{"formula": "Al(CH3)2Cl on Ni(111)", "xc": "detailed balance with unit sticking on r²SCAN+rVV10//rev-vdW-DF2", "remark": "the same calculation in rev-vdW-DF2 missed its lab check on binding energies; a bond is so stretched that an adsorbate may be little more than its pieces; a pose with a barely broken bond is lower; some starts fell apart, so it may be short-lived", "log10 of the rate constant for desorption in s⁻¹ at 200 °C": -1.8, "log10 of the rate constant for desorption in s⁻¹ at 300 °C": 1.5, "log10 of the rate constant for desorption in s⁻¹ at 400 °C": 3.7}
{"formula": "dissociation of adsorbed Al(CH3)2Br into adsorbed Al(CH3)2 and Br on Mo(321)", "xc": "harmonic transition-state theory on RPBE//rev-vdW-DF2", "remark": "the barrier may be too low, as DFT didn't follow the whole path", "base-10 logarithm of the forward reaction rate constant in s⁻¹ at 200 °C": 11.2, "base-10 logarithm of the forward reaction rate constant in s⁻¹ at 300 °C": 11.5, "base-10 logarithm of the forward reaction rate constant in s⁻¹ at 400 °C": 11.6, "log10 of the reverse rate coefficient in s⁻¹ per surface site at 300 °C, for unit coverages of the reacting species": 2.0, "reactive sticking coefficient at 300 °C (log10)": 0.0}
{"formula": "the reaction P2* → 2 P* on Si-terminated Mo3Si(110)", "xc": "harmonic transition-state theory on rev-vdW-DF2", "remark": "this method missed its lab check on barriers", "log10 of the reverse rate coefficient in s⁻¹ per surface site at 300 °C, for unit coverages of the reacting species": 7.9}
{"formula": "clean, atomically flat fcc Ir(511)", "case": "single primitive cell in the surface plane, no lateral supercell", "xc": "LAK + Boltzmann transport", "remark": "the same calculation in r2SCAN missed its lab check", "surface diffuseness 1 − p (0 = fully specular)": 0.684, "current-direction-averaged slope of film resistivity versus inverse thickness per surface, thick-film limit [μΩ cm nm]": 5.17, "excess resistivity × film thickness per surface, thick-film limit, for current flow along [01-1] [μΩ cm nm]": 3.77, "excess resistivity × film thickness per surface, thick-film limit, for current flow along [2-5-5] [μΩ cm nm]": 6.56, "non-specularity 1 − p of electron scattering, unrelaxed geometry (0 if specular)": 0.666, "Δρ·d per surface, thick-film limit, p = 0 [μΩ cm nm]": 7.56}
{"formula": "amorphous SiO2 with 4.1 OH per nm²", "case": "RuO4 adsorbed on a full inhibitor layer of butyltrihydroxysilane (bound by Si(nBu)(OH)3 + H* → SiC4H11O2* + H2O; 2.8 per nm²), less one molecule per cell,, 1.45 nm² cell", "xc": "transition-state theory on rev-vdW-DF2//r²SCAN+rVV10", "remark": "not checked against measurements; one patch of a glass that a learned potential made; the slab has a lower form; with estimated vibrations", "Arrhenius parameter E_a of molecular desorption at 250 °C [eV]": 0.41, "decadic logarithm of the molecular desorption rate constant in s⁻¹ at 150 °C": 10.5, "decadic logarithm of the molecular desorption rate constant in s⁻¹ at 250 °C": 11.5, "decadic logarithm of the molecular desorption rate constant in s⁻¹ at 350 °C": 12.1}
{"formula": "splitting of adsorbed CH2NH2 into adsorbed CH2NH and one hydrogen adatom on the silicon-terminated (210) face of TiSi (axis lengths b < c < a)", "xc": "r²SCAN+rVV10//rev-vdW-DF2", "remark": "the same calculation in rev-vdW-DF2 missed its lab check", "forward barrier E_a,fwd, referenced to the adsorbed reactant [eV]": 1.22}
{"formula": "low-density amorphous InGaZnO4 (4.75 g/cm³)", "case": "In atom (bonded to 4 O; to 5 O without the defect; 3.42 Å from the defect) at an O vacancy holding one H (charge +1; as H on metal; the missing O was bonded to 2 In and 1 Ga; nearest metals Ga at 1.7 Å, In at 2.1 Å, Zn at 3.3 Å, In at 3.4 Å and In at 3.6 Å)", "xc": "r2SCAN meta-GGA", "remark": "not checked against measurements; a learned potential made the glass; includes a lasting rearrangement of the glass; without the cell's charged background, about 0.2 eV higher per unit of positive charge; with the core hole its sign may differ", "initial-state In 1s core-level binding energy shift relative to the In average in the defect-free film [eV]": 0.45, "In 1s binding energy shift in the initial-state approximation, relative to the same atom without the defect [eV]": 0.19}
{"formula": "4H-SiC(000-1) with H on all other sites", "case": "reaction NH2* → NH2(g) (desorption of a radical) at a surface C atom, H on an adjacent C, 0.98 nm² surface cell", "xc": "r²SCAN+rVV10", "length of the C-N bond before it breaks [Å]": 1.50}
{"formula": "pseudomorphic palladium on zinc (0001)", "xc": "r²SCAN+rVV10", "pseudomorphic strain of the layer relative to its own face-centred cubic (111) plane (positive when stretched) [%]": -5.7}
{"formula": "single Mo adatom on Cu(111) with 0.25 ML Mg substituted into the top layer", "xc": "RPBE", "remark": "the same calculation in r2SCAN+rVV10 missed its lab check on metal adatoms; the added element's arrangement is assumed", "ΔE_ads from the free atom (negative = exothermic) [eV]": -2.352}
{"formula": "the gas-phase protolysis Co(CH2CHCH2)(CO)3 + CH3OH → Co(CH3O)(CO)3 + CH3CHCH2", "xc": "ωB97M-V//ωB97X-D3(BJ)", "remark": "this method missed its lab check on activation energies", "enthalpy barrier at 298 K with respect to the free reactants on the singlet potential energy surface [kJ mol⁻¹]": 97.8}
{"formula": "Si", "case": "In-Zn pair (In_Si–Zn_Si), charge 0, spin 1/2, about Cs symmetry, nucleus: Si with 4 Si at 2.36 to 2.37 Å, 3.82 Å from the atom with the most spin, mean of 2 alike", "xc": "PBEsol on HSE06 geometries", "remark": "the cell is far too small for this state; the isotropic part lacks core polarization", "²⁹Si isotropic hyperfine coupling constant [MHz]": -4.06, "²⁹Si anisotropic hyperfine parameter b (with A∥ = a + 2b) [MHz]": -2.05}
{"formula": "reaction Rh(Cp)* + O* → Rh* + cyclo[CH(O)CHCHCHCH]* on Rh(211)", "xc": "optB88-vdW//rev-vdW-DF2", "remark": "this method puts whole depositions too far uphill", "reaction energy relative to isolated adsorbed species, without coadsorbate interactions [eV]": 1.00}
{"formula": "cubic C1 In1 La3", "sg": "#221", "case": "cell and coordinates from the r²SCAN meta-GGA", "xc": "LAK", "⟨v_F⟩ [×10⁵ m/s]": 2.94}
{"formula": "amorphous Ga-Zn oxide (Ga:Zn = 1:1)", "case": "Ga atom (bonded to 4 O; 3.73 Å from the defect) at an O vacancy holding one H (charge -1; as H on metal; the missing O was bonded to 2 Ga and 2 Zn; nearest metals Ga at 1.5 Å, Ga at 1.6 Å, Zn at 1.9 Å, Zn at 2.4 Å and Zn at 2.9 Å)", "xc": "r2SCAN meta-GGA", "remark": "such values missed their lab check; a learned potential made the glass; metals trap two of the electrons, and in HSE06 such forms are almost never as stable as charge +1", "C_Q(⁷¹Ga) [MHz]": 22.3, "asymmetry parameter of the nuclear quadrupole interaction": 0.19}
{"formula": "the gas-phase dissociative ionization e⁻ + (SiCl3)2O → SiCl3OSiCl2 + Cl⁺ + 2 e⁻", "case": "parent molecule: hexachlorodisiloxane", "xc": "B2GP-PLYP-D3(BJ)//ωB97X-D3(BJ)", "remark": "not checked against measurements", "0 K thermochemical threshold energy [eV]": 17.62}